Calculated properties

orthorhombic perovskite sodium magnesium fluoride, (100)-oriented surface, film 5.5 angstroms in thickness | DFT-PBE | ionization energy 7.5 eV